At the r2SCAN ΔSCF on r2SCAN+rVV10 geometries level, a surface Ru atom (bonded to H, O and 9 Ru; 1.1 Å below the adsorbate-free surface's top heavy atom; one of 2 alike) beside reacted SiH2Cl2 (split into ClHSi (on O and Ru), H (on Ru) and Cl (on Ru)) on Ru(0001), with a quarter layer of O in hcp hollows (2×2) (coverage 0.99 per nm²) (remark: its lab check passed, but had no case like this; other products may be lower) shows an EB(Ru 3d5/2) (EF = 0, calibrated to one experimental line) of 280.01 eV, a ΔEB(Ru 3d5/2) relative to the substrate line of 0.01 eV, a Ru 3d5/2 initial-state shift vs. the substrate line of 0.10 eV and a Ru 3d5/2 final-state shift vs. the substrate line of -0.09 eV.

At the PBEsol ΔSCF on r2SCAN+rVV10 geometries level, a surface Ru atom (bonded to H, 6 Al and 4 Ru, and to Al of the adsorbate; 0.1 Å above the adsorbate-free surface's top heavy atom) beside reacted AlHMe2 (split into C2H6Al (on Ru) and H (on Ru)) on bare, unpassivated (110) RuAl (surface coverage 1.00 nm⁻²) (remark: its lab check passed, but had no case like this; its calibration, in a metal, may not carry over; other products may be lower) shows an EB(Ru 3d5/2) (EF = 0, calibrated to one experimental line) of 278.75 eV.